{"formula": "LiGaGe6 (12-30)", "sg": "P6_1", "xc": "r2SCAN+rVV10", "E_vac − E_VBM [eV]": 4.4}